DFT results

Compound	Symmetry	System	Theory	Remark	Result
Pt₂Al₃	P3̄m1, No. 164	free-standing [0001] NW (diameter 0.44 nm), 5 atoms/cell, cell formula Al₃Pt₂, 300 K, I ∥ wire axis	r2SCAN	not checked against measurements	ballistic conductance 1.01 G₀; ballistic conductance per cross-sectional area 0.508 ×10¹⁵ S/m²; ratio to the bulk's ballistic conductance per area 1.58; ratio to the bulk's conductivity (at the same constant relaxation time) 1.78
TaSi2	P6222	free-standing 0.59 nm diameter [2-1-10] nanowire, 9 atoms per repeat, as Ta3Si6, 300 K, current along the wire	PBEsol on rescaled r²SCAN geometries	not checked against measurements; partly reconstructed from the ideal cut	ballistic conductance (Fermi level shifted by -0.2 eV) 2.99 G₀; ballistic conductance (Fermi level shifted by -0.1 eV) 1.43 G₀; ballistic conductance (Fermi level shifted by +0.1 eV) 1.01 G₀; ballistic conductance (Fermi level shifted by +0.2 eV) 1.40 G₀
HfSi₂	Cmcm, No. 63	free-standing [100] NW (diameter 0.47 nm), 4 atoms/cell, cell formula HfSi₃, 300 K, I ∥ wire axis	PBEsol on rescaled r²SCAN geometries	not checked against measurements	ballistic conductance (Fermi level shifted by -0.2 eV) 3.83 G₀; ballistic conductance (Fermi level shifted by -0.1 eV) 2.92 G₀; ballistic conductance (Fermi level shifted by +0.1 eV) 2.06 G₀; ballistic conductance (Fermi level shifted by +0.2 eV) 2.42 G₀
TiSi₂	Fddd, No. 70	free-standing [001] NW (diameter 1.28 nm), a < b < c setting, 78 atoms per wire unit cell, composition Ti₂₆Si₅₂, T = 300 K, transport along the wire axis	RPBE on rescaled r²SCAN geometries	not checked against measurements; partly reconstructed from the ideal cut; functionals differ widely on its moments	ballistic conductance (Fermi level shifted by -0.2 eV) 2.14 G₀; ballistic conductance (Fermi level shifted by -0.1 eV) 2.07 G₀; ballistic conductance (Fermi level shifted by +0.1 eV) 1.77 G₀; ballistic conductance (Fermi level shifted by +0.2 eV) 2.27 G₀
Cu₃Al	Pmmn, No. 59	free-standing [010] NW (diameter 0.49 nm), 8-atom periodic unit of composition Al₂Cu₆, a shorter than b, T = 300 K, axial transport	RPBE on rescaled r²SCAN geometries	not checked against measurements; very sensitive to the Fermi level; run without spin, though it may be magnetic	ballistic conductance (Fermi level shifted by -0.2 eV) 2.11 G₀; ballistic conductance (Fermi level shifted by -0.1 eV) 2.84 G₀; ballistic conductance (Fermi level shifted by +0.1 eV) 1.30 G₀; ballistic conductance (Fermi level shifted by +0.2 eV) 2.57 G₀
Al₃Ir	P6₃/mmc, No. 194	free-standing [101̄0] NW (diameter 0.79 nm), 24 atoms/cell, cell formula Al₁₈Ir₆, 300 K, I ∥ wire axis	PBEsol on rescaled r²SCAN geometries	not checked against measurements	ballistic conductance 3.72 G₀; ballistic conductance per cross-sectional area 0.582 ×10¹⁵ S/m²; ratio to the bulk's ballistic conductance per area 2.20; ratio to the bulk's conductivity (at the same constant relaxation time) 1.49
Nb	Im3̄m, No. 229	free-standing [110] NW (diameter 1.54 nm), 48 atoms per unit cell, T = 300 K, transport along the wire axis	RPBE on rescaled r²SCAN geometries	not checked against measurements; functionals differ widely on its moments; its moments gain little, and may vanish with more k-points	ballistic conductance (Fermi level shifted by -0.2 eV) 14.2 G₀; ballistic conductance (Fermi level shifted by -0.1 eV) 13.7 G₀; ballistic conductance (Fermi level shifted by +0.1 eV) 14.4 G₀; ballistic conductance (Fermi level shifted by +0.2 eV) 11.3 G₀
Al₃Hf	I4/mmm, No. 139	free-standing [001] NW (diameter 0.77 nm), D022, Al₁₈Hf₆ per repeat unit (24 atoms), T = 300 K, conduction along the nanowire axis	PBEsol on rescaled r²SCAN geometries	not checked against measurements; partly reconstructed from the ideal cut; functionals differ widely on its moments; its moments gain little, and may vanish with more k-points; very sensitive to the Fermi level	ballistic conductance 3.01 G₀; ballistic conductance per cross-sectional area 0.507 ×10¹⁵ S/m²; ratio to the bulk's ballistic conductance per area 1.07; ratio to the bulk's conductivity (at the same constant relaxation time) 0.447